With DFT-r2SCAN, we obtain for CaLa$_2$In$_3$ (P-3m1) (remark: metallic, and in good metals electrons carry most of the heat) a Pugh ratio (K/G) of 2.02, a compressional wave velocity of 3.58 km s⁻¹, a v$_t$ of 1.96 km s⁻¹, an average sound velocity of 2.18 km s⁻¹, a Debye temperature θ$_D$ of 209 K and a minimum lattice contribution to the thermal conductivity of 0.43 W/mK. Calculations on Ba2LaSnSe5 (Cmc21) with r2SCAN+rVV10 yield a Drude plasma energy ħΩ_p of 1.88 eV, a root-mean-square Fermi velocity of 8.29 ×10⁵ m/s, an electrical resistivity times electron MFP of 116 ×10⁻¹⁶ Ω m², a minimum plasma energy ħω_p of 0.05 eV, an ω$_p$,max of 3.25 eV and an electrical resistivity times electron mean free path (ρ·λ) for transport along the best axis of 39.4 ×10⁻¹⁶ Ω m². With DFT-r2SCAN, we obtain for Ir$_2$AgZn$_9$ (P4/mmm) a Drude plasma energy ħΩ_p of 5.75 eV, a root-mean-square Fermi velocity of 8.19 ×10⁵ m/s, an electrical resistivity times electron MFP of 12.7 ×10⁻¹⁶ Ω m², a minimum plasma energy ħω_p of 4.19 eV, an ω$_p$,max of 6.38 eV and an electrical resistivity times electron mean free path (ρ·λ) for transport along the best axis of 10.5 ×10⁻¹⁶ Ω m². Calculations on La$_2$Rh$_3$AuGa$_4$ (P-4m2) with DFT-r2SCAN yield a real part of the dielectric function at 633 nm of -1.2 and an ε″(633 nm) of 17. With DFT-r2SCAN, we obtain for Ag$_2$ZrF$_7$ (C2/c) a m*$_{DOS}$ (electrons) of 3.8 mₑ, an effective conduction band density of states (300 K) of 1.8e+20 per cm³, an E(next same-spin CB) − E(lowest CB) of 0.00 eV, an energy separation to the opposite-spin conduction band minimum of 3.55 eV, an effective mass (holes) of 7.4 mₑ and a hole density-of-states effective mass of 4.4 mₑ. Calculations on Ba$_2$AgAu$_4$Ga$_3$ (P-4m2) with DFT-r2SCAN yield a barium 5d density of states at the Fermi energy per eV per barium atom of 0.57, a silver 4d density of states at the Fermi energy per eV per silver atom of 0.043, a gold 5d density of states at the Fermi energy per eV per gold atom of 0.091, a gallium 4s density of states at the Fermi energy per eV per gallium atom of 0.054 and a gallium 4p density of states at the Fermi energy per eV per gallium atom of 0.80. Calculations on Rb3Hg2Cl2F5 (I4/mmm) with DFT-r2SCAN yield an effective mass of electrons of 0.51 mₑ. Calculations on ZrNb (Pmmn) with DFT-r2SCAN yield an average volume per atom of 20.6 A^3/atom.